Relaxed structures from a DFT study of these cases:
- V on Si's site with added H near the interface of nitrided SiO2 on the polar faces of 4H-SiC
- V on Si's site near the interface of nitrided SiO2 on the polar faces of 4H-SiC

They can include metastable forms and reference structures, such as a clean host or a free molecule. Learned potentials proposed many of the starting structures, and made any amorphous part.

A periodic cell (C83H4N13O62Si121V, charge -1, net moment 1 μB), relaxed in HSE06:
284
Lattice="11.0972 0 0 -0.4268 11.089 0 -0.4669 -0.38 26.8402" pbc="T T T"
C 7.989 0.703 0.555
C 2.03 2.063 0.727
C 3.287 7.294 0.703
C 0.204 7.947 0.691
C 10.129 2.942 0.815
C 6.334 6.521 0.763
N 5.006 1.379 0.941
C 1.213 5.062 0.879
N 8.372 8.789 0.905
N 5.405 9.568 0.887
N 10.544 10.972 0.913
N 7.093 3.611 0.986
N 4.193 4.287 0.99
N 9.246 5.827 1.022
N 2.45 10.251 0.957
Si 9.73 1.135 1.327
Si 5.025 7.857 1.308
Si 1.991 8.552 1.348
Si 10.044 9.29 1.314
Si 7.103 10.008 1.276
Si 1.577 0.325 1.378
Si 6.681 1.905 1.367
Si 3.76 2.591 1.383
Si 0.765 3.335 1.442
Si 8.773 4.139 1.45
Si 2.945 5.519 1.443
Si 8.044 7.08 1.422
Si 4.139 10.76 1.385
Si 5.841 4.781 1.453
Si -0.163 6.253 1.482
C 9.682 1.136 3.222
C 4.991 7.776 3.213
C 1.99 8.499 3.238
C 10.124 9.241 3.219
C 7.127 10.032 3.196
C 1.577 0.381 3.259
C 6.71 1.858 3.251
C 3.712 2.594 3.27
C 0.744 3.337 3.302
C 8.828 4.091 3.308
C 5.854 4.833 3.312
C 2.881 5.568 3.304
C -0.122 6.292 3.326
C 7.975 7.06 3.289
C 4.141 10.735 3.263
Si 6.275 0.143 3.893
Si 3.286 0.872 3.904
Si 0.298 1.607 3.895
Si 8.405 2.356 3.9
Si 5.427 3.093 3.908
Si 2.453 3.833 3.923
Si 10.543 4.565 3.93
Si 7.554 5.333 3.935
Si 4.581 6.066 3.921
Si 1.588 6.788 3.92
Si 9.686 7.541 3.917
Si 6.696 8.302 3.876
Si 3.707 9.008 3.879
Si 0.72 9.74 3.884
Si 8.836 10.489 3.859
C 6.275 0.141 5.785
C 3.289 0.875 5.788
C 0.298 1.609 5.777
C 8.41 2.355 5.784
C 5.434 3.098 5.787
C 2.446 3.837 5.797
C 10.542 4.575 5.799
C 7.552 5.33 5.808
C 4.577 6.067 5.801
C 1.584 6.79 5.801
C 9.683 7.54 5.794
C 6.691 8.287 5.777
C 3.708 9.006 5.778
C 0.724 9.736 5.772
C 8.833 10.482 5.757
Si 1.579 0.37 6.402
Si 9.687 1.114 6.398
Si 6.706 1.863 6.422
Si 3.73 2.603 6.41
Si 0.728 3.342 6.402
Si 8.828 4.088 6.41
Si 5.848 4.827 6.431
Si 2.873 5.564 6.425
Si -0.133 6.308 6.415
Si 7.975 7.055 6.427
Si 4.991 7.788 6.43
Si 2.004 8.513 6.426
Si 10.115 9.26 6.416
Si 7.127 10.003 6.417
Si 4.14 10.732 6.422
C 1.582 0.366 8.273
C 9.685 1.111 8.265
C 6.704 1.867 8.302
C 3.739 2.608 8.273
C 0.723 3.35 8.266
C 8.821 4.095 8.276
C 5.843 4.825 8.313
C 2.875 5.562 8.298
C -0.139 6.314 8.285
C 7.976 7.051 8.313
C 4.988 7.783 8.315
C 2.001 8.508 8.311
C 10.117 9.261 8.296
C 7.125 9.999 8.304
C 4.139 10.73 8.308
Si 2.03 2.099 8.849
Si -0.125 -0.103 8.944
Si 7.984 0.636 8.94
Si 4.995 1.37 8.943
Si 10.088 2.842 8.861
Si 7.126 3.596 8.938
Si 1.157 5.101 8.89
Si 9.262 5.81 8.933
Si 8.413 8.779 8.948
Si 4.14 4.323 8.964
Si 6.268 6.551 8.951
Si 3.283 7.281 8.965
Si 0.288 8.028 8.952
Si 5.418 9.502 8.964
Si 2.429 10.228 8.957
C 2.043 2.186 10.664
C 10.074 2.848 10.706
C 1.152 5.129 10.75
C -0.17 -0.097 10.8
C 7.975 0.646 10.831
C 5.003 1.374 10.825
C 7.133 3.604 10.828
C 9.265 5.807 10.829
C 6.272 6.547 10.841
C 8.416 8.779 10.837
C 2.47 10.157 10.829
C 4.149 4.32 10.865
C 3.279 7.259 10.867
C 0.272 8.024 10.856
C 5.423 9.49 10.857
Si 0.717 3.36 11.134
Si 9.709 1.142 11.425
Si 6.692 1.878 11.44
Si 8.858 4.07 11.429
Si 7.986 7.054 11.434
Si 3.683 2.563 11.495
Si 5.857 4.823 11.477
Si 2.847 5.531 11.488
Si -0.13 6.292 11.482
Si 4.984 7.76 11.493
Si 1.979 8.488 11.488
Si 10.126 9.306 11.472
Si 7.123 10.006 11.454
Si 4.118 10.74 11.483
V 1.669 0.485 11.59
H 3.163 0.886 12.146
C 0.747 3.3 12.863
C 9.725 1.174 13.327
C 6.682 1.888 13.314
C 8.903 4.052 13.345
C 8.001 7.06 13.299
C 7.122 10.012 13.342
C 3.699 2.653 13.424
C 5.912 4.836 13.391
C 2.819 5.507 13.423
C -0.132 6.25 13.432
C 4.969 7.718 13.415
C 1.962 8.487 13.385
C 10.118 9.31 13.393
C 4.159 10.696 13.389
C 1.569 0.409 13.713
Si 0.356 1.827 13.931
Si 8.41 2.358 13.913
Si 2.213 3.742 13.889
Si -0.372 4.377 13.875
Si 7.665 5.333 13.912
Si 3.686 8.978 13.94
Si 8.816 10.557 13.938
Si 6.266 0.157 13.953
Si 3.334 0.893 14.022
Si 5.428 3.139 14.001
Si 4.551 5.959 14.046
Si 9.678 7.583 13.951
Si 6.701 8.267 13.961
Si 1.562 6.729 14.075
Si 0.712 9.745 14.119
C 0.718 3.335 15.176
H 6.717 8.259 15.443
O 7.95 5.445 15.532
O 8.418 2.199 15.557
O 3.485 8.898 15.565
O 8.586 10.743 15.58
N 6.343 0.416 15.699
O 3.702 0.985 15.655
O 4.55 5.667 15.692
N 9.512 7.754 15.674
N 5.429 3.114 15.768
N 1.621 6.757 15.866
N 0.738 9.375 15.859
Si 7.96 0.763 16.18
Si 5.108 1.476 16.298
H 0.689 3.323 16.264
Si 2.132 8.392 16.294
Si 8.988 6.301 16.423
Si 5.023 4.494 16.728
O 10.347 5.416 16.714
Si -0.616 8.735 16.717
Si 0.602 6.224 17.178
O 6.113 5.183 17.726
O 8.229 6.754 17.749
O 0.017 7.639 17.749
O 7.961 0.877 17.765
O 3.929 3.923 17.832
O 2.594 8.367 17.825
O 9.774 9.656 17.85
O 4.964 1.532 17.923
Si 6.882 6.35 18.521
O 1.152 5.626 18.613
Si 4.015 2.577 18.739
O 5.976 7.682 18.694
O 0.285 0.639 18.822
O 2.539 1.953 18.932
Si 10.016 10.461 19.219
Si 7.637 0.384 19.253
Si 2.473 8.828 19.345
O 6.042 10.342 19.302
O 2.064 10.39 19.356
Si 1.734 0.719 19.542
Si 5.543 8.847 19.728
O 9.008 -0.249 19.787
O 7.44 5.817 19.937
Si 0.682 6.363 20.018
O 3.955 8.78 19.979
O 7.413 1.72 20.131
O 10.143 6.204 20.13
O 1.441 7.817 20.095
O 4.599 2.792 20.227
O -0.376 9.818 20.572
Si 8.803 5.509 20.747
O 8.918 3.88 20.848
O 1.44 0.863 21.145
O 6.222 8.473 21.138
Si 7.91 2.7 21.326
O 1.183 5.653 21.396
Si 5.12 2.61 21.737
Si 0.218 10.696 21.821
O 6.54 3.378 21.883
O 5.437 1.075 22.168
O 8.569 6.101 22.224
O 7.631 10.411 22.169
O 8.633 1.837 22.495
Si 6.622 9.207 22.499
O 10.54 0.089 22.764
O 3.993 3.118 22.761
O 1.262 9.935 22.801
Si 8.98 0.339 23.002
Si 1.287 5.776 22.996
O 5.342 9.819 23.261
O 7.343 8.144 23.43
Si 5.295 0.239 23.545
O 1.84 4.369 23.533
Si 7.733 6.594 23.491
O 2.329 6.919 23.456
O 6.401 5.698 23.686
O -0.096 6.109 23.751
O 3.738 0.213 23.886
Si 3.188 3.664 24.037
Si 2.038 10.368 24.162
O 8.633 0.023 24.569
O 4.578 7.318 24.664
O 6.154 0.869 24.785
O 4.196 4.686 24.778
Si 5.289 5.87 24.834
O 8.642 6.536 24.805
Si 2.985 7.526 24.791
O 2.555 9.057 24.923
O 1.516 0.147 25.129
O 2.647 2.544 25.07
Si 10.126 6.049 25.11
O -0.046 2.173 25.228
O 8.281 2.365 25.362
Si 7.613 0.865 25.523
O 9.976 4.472 25.483
Si 1.43 1.663 25.695
Si 9.739 2.914 25.843
O 2.549 6.72 26.136
O -0.297 7.143 26.136
O 6.098 5.891 26.221
H 0.788 4.687 26.63

A periodic cell (C83H4N13O62Si121V, charge -2, net moment 2 μB), relaxed in HSE06:
284
Lattice="11.0972 0 0 -0.4268 11.089 0 -0.4669 -0.38 26.8402" pbc="T T T"
C 7.99 0.704 0.553
C 2.03 2.064 0.725
C 3.288 7.295 0.702
C 0.205 7.948 0.69
C 10.13 2.942 0.813
C 6.334 6.523 0.763
N 5.006 1.38 0.937
C 1.214 5.063 0.875
N 8.373 8.789 0.901
N 5.405 9.568 0.883
N 10.544 10.973 0.909
N 7.093 3.613 0.981
N 4.193 4.288 0.985
N 9.247 5.829 1.017
N 2.45 10.252 0.953
Si 9.731 1.135 1.329
Si 5.025 7.858 1.312
Si 10.045 9.29 1.317
Si 7.103 10.008 1.279
Si 1.578 0.325 1.38
Si 6.681 1.906 1.368
Si 3.762 2.592 1.385
Si 0.765 3.337 1.444
Si 2.945 5.52 1.444
Si 8.045 7.08 1.423
Si 1.992 8.553 1.35
Si 4.139 10.761 1.387
Si 8.773 4.141 1.451
Si 5.841 4.782 1.454
Si -0.162 6.254 1.483
C 9.682 1.137 3.22
C 6.711 1.859 3.247
C 4.992 7.777 3.212
C 1.991 8.499 3.236
C 10.125 9.242 3.216
C 7.128 10.033 3.194
C 1.578 0.382 3.256
C 3.713 2.595 3.267
C 0.745 3.338 3.299
C 8.828 4.093 3.305
C 5.854 4.835 3.309
C 2.882 5.569 3.3
C -0.122 6.293 3.322
C 7.976 7.061 3.287
C 4.142 10.736 3.26
Si 6.276 0.144 3.895
Si 3.286 0.872 3.908
Si 0.299 1.607 3.898
Si 8.406 2.357 3.902
Si 5.428 3.094 3.91
Si 2.454 3.834 3.926
Si 10.544 4.567 3.932
Si 7.554 5.333 3.938
Si 4.581 6.067 3.925
Si 1.589 6.788 3.922
Si 9.687 7.542 3.919
Si 6.697 8.303 3.88
Si 3.708 9.01 3.883
Si 0.721 9.742 3.888
Si 8.837 10.49 3.862
C 6.277 0.142 5.781
C 3.29 0.876 5.785
C 0.299 1.61 5.774
C 8.41 2.357 5.78
C 5.436 3.099 5.782
C 2.447 3.838 5.794
C 10.541 4.577 5.794
C 7.553 5.331 5.806
C 4.577 6.067 5.8
C 1.585 6.789 5.797
C 9.684 7.54 5.792
C 6.692 8.288 5.776
C 3.709 9.007 5.776
C 0.725 9.738 5.77
C 8.834 10.483 5.754
Si 1.581 0.372 6.415
Si 9.688 1.116 6.402
Si 6.707 1.865 6.426
Si 3.732 2.603 6.414
Si 0.728 3.343 6.405
Si 8.829 4.089 6.414
Si 5.848 4.827 6.436
Si 2.873 5.563 6.431
Si -0.132 6.308 6.419
Si 7.976 7.056 6.431
Si 4.99 7.79 6.436
Si 2.003 8.512 6.43
Si 10.117 9.261 6.421
Si 7.128 10.005 6.423
Si 4.141 10.734 6.426
C 1.584 0.369 8.277
C 9.684 1.113 8.261
C 6.705 1.868 8.299
C 3.744 2.608 8.264
C 0.722 3.352 8.258
C 8.822 4.096 8.275
C 5.843 4.826 8.312
C 2.875 5.56 8.299
C -0.138 6.315 8.284
C 7.977 7.052 8.311
C 4.988 7.784 8.316
C 2.001 8.504 8.302
C 10.117 9.261 8.293
C 7.127 10 8.305
C 4.143 10.731 8.301
Si 7.986 0.638 8.945
Si 4.992 1.37 8.947
Si 2.034 2.107 8.868
Si 10.093 2.842 8.864
Si 7.127 3.596 8.941
Si 1.157 5.097 8.897
Si 9.264 5.811 8.936
Si -0.125 -0.1 8.955
Si 4.14 4.318 8.972
Si 6.268 6.551 8.955
Si 3.281 7.281 8.97
Si 0.29 8.032 8.955
Si 8.416 8.781 8.953
Si 5.416 9.506 8.972
Si 2.434 10.224 8.968
C 2.063 2.229 10.652
C 10.079 2.848 10.706
C 10.886 -0.115 10.79
C 7.969 0.65 10.832
C 5.002 1.374 10.823
C 7.136 3.604 10.828
C 1.149 5.135 10.754
C 9.266 5.808 10.828
C 6.274 6.548 10.841
C 8.412 8.77 10.839
C 2.495 10.125 10.804
C 4.161 4.321 10.868
C 3.281 7.248 10.868
C 0.274 8.027 10.856
C 5.426 9.494 10.861
Si 0.736 3.35 11.135
Si 9.712 1.138 11.42
Si 6.685 1.877 11.438
Si 8.864 4.067 11.427
Si 7.985 7.053 11.433
Si 3.666 2.553 11.491
Si 5.857 4.825 11.474
Si 2.851 5.525 11.484
Si -0.126 6.297 11.479
Si 4.983 7.764 11.489
Si 1.99 8.497 11.481
Si 10.122 9.308 11.468
Si 7.122 10.006 11.452
Si 4.09 10.746 11.488
V 1.648 0.459 11.628
H 3.171 0.877 12.168
C 0.742 3.298 12.868
C 9.724 1.179 13.326
C 6.679 1.889 13.314
C 8.902 4.056 13.343
C 8.002 7.061 13.301
C 7.126 10.014 13.343
C 3.698 2.662 13.431
C 5.912 4.839 13.39
C 2.819 5.511 13.421
C -0.134 6.255 13.429
C 4.97 7.719 13.414
C 1.961 8.495 13.391
C 10.121 9.313 13.399
C 4.16 10.692 13.4
C 1.55 0.425 13.811
Si 6.264 0.156 13.95
Si 8.411 2.359 13.906
Si 2.209 3.745 13.889
Si -0.37 4.381 13.871
Si 7.664 5.333 13.908
Si 9.681 7.587 13.948
Si 3.686 8.98 13.941
Si 8.822 10.561 13.933
Si 3.318 0.894 14.011
Si 0.359 1.831 13.957
Si 5.423 3.14 13.995
Si 4.55 5.961 14.039
Si 6.7 8.27 13.957
Si 1.56 6.732 14.066
Si 0.715 9.766 14.137
C 0.709 3.364 15.183
H 6.719 8.26 15.439
O 7.942 5.442 15.533
O 8.421 2.204 15.556
O 3.49 8.879 15.572
O 8.594 10.744 15.582
N 6.353 0.415 15.7
O 3.716 0.991 15.656
O 4.553 5.67 15.691
N 9.516 7.744 15.678
N 5.441 3.117 15.769
N 1.616 6.742 15.868
N 0.74 9.355 15.879
Si 7.968 0.765 16.171
Si 5.117 1.478 16.289
H 0.682 3.366 16.271
Si 2.133 8.375 16.291
Si 8.983 6.294 16.42
Si 5.022 4.492 16.718
O 10.334 5.406 16.733
Si -0.612 8.718 16.723
Si 0.598 6.21 17.173
O 6.104 5.18 17.734
O 7.974 0.878 17.762
O 3.927 3.922 17.828
O 8.224 6.75 17.75
O 0.013 7.62 17.765
O 2.6 8.342 17.827
O 4.979 1.534 17.923
O 9.77 9.636 17.86
Si 6.877 6.348 18.515
O 1.151 5.613 18.616
Si 4.018 2.574 18.726
O 5.973 7.682 18.695
O 0.282 0.632 18.821
O 2.543 1.942 18.925
Si 7.64 0.385 19.242
Si 10.012 10.453 19.216
Si 2.473 8.818 19.338
O 6.044 10.343 19.301
O 2.059 10.379 19.35
Si 1.736 0.711 19.53
Si 5.541 8.849 19.723
O 9.008 -0.246 19.791
O 7.433 5.822 19.939
Si 0.679 6.36 20.009
O 3.954 8.784 19.982
O 7.409 1.718 20.128
O 10.139 6.205 20.132
O 1.444 7.811 20.101
O 4.592 2.791 20.222
O -0.38 9.815 20.575
Si 8.798 5.51 20.742
O 8.913 3.881 20.845
O 1.445 0.859 21.136
O 6.221 8.476 21.136
Si 7.905 2.699 21.32
O 1.176 5.65 21.393
Si 5.115 2.608 21.728
Si 0.218 10.697 21.816
O 6.535 3.376 21.878
O 5.435 1.074 22.165
O 8.568 6.097 22.224
O 7.636 10.408 22.171
O 8.629 1.838 22.491
Si 6.623 9.207 22.496
O 10.542 0.098 22.76
O 3.99 3.116 22.757
O 1.26 9.938 22.8
Si 8.982 0.342 23
Si 1.282 5.776 22.991
O 5.345 9.821 23.261
O 7.341 8.141 23.427
Si 5.297 0.241 23.543
O 1.838 4.371 23.53
Si 7.732 6.591 23.489
O 2.323 6.92 23.453
O 6.4 5.695 23.684
O -0.099 6.108 23.75
O 3.739 0.213 23.886
Si 3.186 3.664 24.033
Si 2.037 10.37 24.16
O 8.635 0.025 24.567
O 4.575 7.317 24.649
O 6.157 0.871 24.78
O 4.195 4.686 24.772
Si 5.286 5.871 24.831
O 8.641 6.536 24.803
Si 2.982 7.525 24.788
O 2.555 9.057 24.918
O 1.516 0.149 25.126
O 2.645 2.543 25.065
Si 10.125 6.049 25.111
O -0.046 2.174 25.225
O 8.283 2.366 25.358
Si 7.615 0.866 25.525
O 9.975 4.471 25.477
Si 1.429 1.664 25.697
Si 9.739 2.914 25.845
O 2.554 6.721 26.133
O -0.297 7.145 26.133
O 6.093 5.898 26.217
H 0.789 4.688 26.627

A periodic cell (C83H4N13O62Si121V, charge -3, net moment 1 μB), relaxed in HSE06:
284
Lattice="11.0972 0 0 -0.4268 11.089 0 -0.4669 -0.38 26.8402" pbc="T T T"
C 7.991 0.698 0.554
C 2.022 2.062 0.732
C 3.287 7.295 0.709
C 0.201 7.945 0.698
C 10.122 2.946 0.818
C 6.332 6.522 0.77
N 4.999 1.388 0.93
C 1.214 5.058 0.878
N 8.367 8.793 0.909
N 5.4 9.561 0.877
N 10.543 10.968 0.913
N 7.085 3.608 0.983
N 4.188 4.291 0.989
N 9.245 5.828 1.016
N 2.451 10.251 0.956
Si 9.725 1.14 1.328
Si 5.023 7.858 1.312
Si 10.041 9.289 1.321
Si 7.089 10.022 1.286
Si 1.572 0.32 1.387
Si 6.682 1.889 1.378
Si 3.757 2.593 1.384
Si 0.757 3.336 1.447
Si 2.942 5.523 1.448
Si 8.044 7.083 1.426
Si 1.991 8.552 1.355
Si 4.153 10.765 1.394
Si 8.768 4.133 1.459
Si 5.84 4.783 1.456
Si -0.165 6.246 1.49
C 9.68 1.133 3.225
C 4.991 7.779 3.218
C 1.991 8.498 3.241
C 10.124 9.239 3.22
C 7.128 10.033 3.202
C 1.577 0.383 3.261
C 6.708 1.862 3.256
C 3.712 2.594 3.268
C 0.744 3.336 3.305
C 8.826 4.092 3.312
C 5.851 4.836 3.312
C 2.878 5.568 3.307
C -0.126 6.294 3.33
C 7.971 7.058 3.29
C 4.141 10.738 3.267
Si 6.276 0.146 3.88
Si 3.287 0.87 3.903
Si 0.299 1.602 3.895
Si 8.403 2.358 3.893
Si 5.431 3.095 3.908
Si 2.454 3.833 3.924
Si 10.54 4.568 3.925
Si 7.553 5.33 3.932
Si 4.581 6.067 3.919
Si 1.586 6.789 3.914
Si 9.682 7.542 3.916
Si 6.702 8.304 3.878
Si 3.706 9.014 3.878
Si 0.721 9.743 3.884
Si 8.838 10.485 3.861
C 6.281 0.141 5.781
C 3.294 0.875 5.788
C 0.303 1.609 5.778
C 8.416 2.354 5.782
C 5.439 3.098 5.786
C 2.45 3.837 5.798
C 10.546 4.575 5.796
C 7.556 5.329 5.808
C 4.58 6.068 5.802
C 1.588 6.789 5.798
C 9.687 7.539 5.795
C 6.696 8.287 5.781
C 3.713 9.006 5.779
C 0.729 9.737 5.774
C 8.839 10.483 5.76
Si 1.585 0.372 6.411
Si 9.692 1.115 6.399
Si 6.711 1.862 6.418
Si 3.736 2.603 6.41
Si 0.731 3.342 6.402
Si 8.833 4.087 6.407
Si 5.852 4.827 6.43
Si 2.876 5.563 6.426
Si -0.129 6.306 6.413
Si 7.979 7.055 6.426
Si 4.994 7.79 6.432
Si 2.007 8.511 6.424
Si 10.12 9.26 6.417
Si 7.131 10.005 6.418
Si 4.147 10.734 6.42
C 1.587 0.368 8.28
C 9.688 1.113 8.265
C 6.708 1.867 8.301
C 3.746 2.608 8.267
C 0.725 3.351 8.261
C 8.825 4.095 8.276
C 5.846 4.826 8.313
C 2.878 5.56 8.3
C -0.135 6.314 8.286
C 7.979 7.051 8.314
C 4.991 7.783 8.319
C 2.004 8.504 8.304
C 10.12 9.261 8.296
C 7.13 10 8.308
C 4.146 10.73 8.302
Si 7.989 0.638 8.941
Si 4.996 1.369 8.943
Si 2.037 2.106 8.867
Si 10.096 2.842 8.861
Si 7.13 3.595 8.936
Si 1.159 5.097 8.893
Si 9.267 5.81 8.931
Si 8.418 8.78 8.949
Si -0.122 -0.101 8.952
Si 4.143 4.318 8.967
Si 6.271 6.551 8.951
Si 3.283 7.28 8.966
Si 0.293 8.031 8.951
Si 5.42 9.506 8.968
Si 2.438 10.224 8.964
C 2.066 2.228 10.655
C 10.082 2.848 10.708
C 10.889 -0.115 10.792
C 7.972 0.65 10.834
C 5.004 1.374 10.825
C 7.138 3.604 10.829
C 1.152 5.134 10.755
C 9.268 5.808 10.829
C 6.277 6.548 10.843
C 8.415 8.77 10.84
C 2.498 10.125 10.806
C 4.163 4.322 10.869
C 3.283 7.248 10.87
C 0.276 8.027 10.857
C 5.429 9.494 10.862
Si 0.738 3.35 11.133
Si 9.713 1.138 11.418
Si 6.687 1.876 11.435
Si 8.866 4.067 11.423
Si 7.988 7.052 11.43
Si 7.125 10.006 11.449
Si 3.67 2.556 11.487
Si 5.86 4.825 11.471
Si 2.853 5.525 11.481
Si -0.124 6.297 11.475
Si 4.985 7.763 11.486
Si 1.992 8.497 11.479
Si 10.124 9.308 11.465
Si 4.095 10.743 11.484
V 1.65 0.457 11.625
H 3.172 0.875 12.175
C 0.744 3.299 12.868
C 9.726 1.179 13.327
C 6.681 1.889 13.315
C 8.904 4.056 13.344
C 8.004 7.061 13.302
C 7.128 10.014 13.344
C 3.7 2.664 13.431
C 5.914 4.838 13.391
C 2.82 5.511 13.422
C -0.132 6.255 13.43
C 4.972 7.718 13.415
C 1.962 8.495 13.393
C 10.123 9.313 13.4
C 4.162 10.69 13.4
C 1.55 0.425 13.813
Si 6.266 0.155 13.947
Si 8.412 2.359 13.905
Si 2.211 3.745 13.887
Si -0.369 4.382 13.869
Si 7.665 5.333 13.907
Si 9.683 7.587 13.946
Si 3.687 8.98 13.941
Si 8.824 10.561 13.932
Si 3.318 0.893 14.002
Si 0.36 1.831 13.955
Si 5.424 3.14 13.993
Si 4.552 5.961 14.037
Si 6.702 8.27 13.955
Si 1.561 6.732 14.065
Si 0.716 9.767 14.135
C 0.71 3.365 15.183
H 6.721 8.261 15.439
O 7.943 5.442 15.534
O 8.421 2.204 15.556
O 3.491 8.878 15.573
O 8.595 10.744 15.582
N 6.354 0.414 15.7
O 3.717 0.991 15.652
O 4.554 5.67 15.692
N 9.517 7.744 15.678
N 5.443 3.117 15.769
N 1.615 6.741 15.871
N 0.741 9.356 15.88
Si 7.968 0.765 16.169
Si 5.116 1.477 16.286
H 0.683 3.369 16.271
Si 2.133 8.375 16.29
Si 8.982 6.296 16.419
Si 5.023 4.491 16.716
O 10.331 5.407 16.739
Si -0.612 8.718 16.722
Si 0.596 6.212 17.176
O 6.103 5.18 17.734
O 8.22 6.755 17.747
O 7.974 0.878 17.76
O 3.929 3.921 17.829
O 0.011 7.622 17.766
O 2.598 8.345 17.828
O 4.978 1.532 17.921
O 9.769 9.636 17.86
Si 6.875 6.35 18.515
O 1.148 5.615 18.62
Si 4.019 2.571 18.726
O 5.969 7.683 18.695
O 0.281 0.632 18.813
O 2.542 1.942 18.918
Si 7.639 0.387 19.241
Si 10.012 10.455 19.215
Si 2.471 8.82 19.338
O 6.044 10.344 19.297
O 2.059 10.382 19.349
Si 1.733 0.713 19.528
Si 5.541 8.851 19.725
O 9.008 -0.244 19.787
O 7.431 5.822 19.936
Si 0.674 6.362 20.014
O 3.953 8.786 19.98
O 7.408 1.721 20.122
O 10.133 6.207 20.131
O 1.441 7.814 20.1
O 4.588 2.784 20.222
O -0.378 9.821 20.572
Si 8.793 5.512 20.747
O 8.908 3.881 20.842
O 1.438 0.867 21.13
O 6.223 8.478 21.134
Si 7.9 2.699 21.32
O 1.167 5.656 21.397
Si 5.109 2.607 21.733
Si 0.217 10.705 21.818
O 6.529 3.38 21.87
O 5.44 1.076 22.166
O 8.559 6.099 22.223
O 7.637 10.407 22.166
O 8.623 1.836 22.485
Si 6.623 9.209 22.499
O 10.536 0.103 22.752
O 3.981 3.114 22.754
O 1.264 9.95 22.795
Si 8.976 0.342 23.007
Si 1.272 5.78 23.001
O 5.342 9.823 23.253
O 7.34 8.139 23.424
O 1.836 4.372 23.521
Si 7.728 6.588 23.498
O 2.306 6.928 23.454
Si 5.302 0.244 23.55
O 6.395 5.693 23.684
O -0.113 6.104 23.751
O 3.741 0.221 23.877
Si 3.177 3.661 24.037
Si 2.04 10.378 24.162
O 8.63 0.018 24.564
O 4.567 7.312 24.621
O 6.167 0.869 24.778
O 4.191 4.683 24.764
Si 5.28 5.871 24.834
O 8.637 6.533 24.805
Si 2.979 7.528 24.79
O 2.563 9.064 24.906
O 1.513 0.154 25.118
O 2.633 2.541 25.059
Si 10.12 6.043 25.125
O -0.052 2.167 25.221
O 8.285 2.36 25.35
Si 7.622 0.862 25.545
O 9.971 4.463 25.469
Si 1.42 1.664 25.711
Si 9.738 2.908 25.857
O 2.554 6.728 26.132
O -0.3 7.142 26.134
O 6.081 5.908 26.216
H 0.791 4.684 26.63
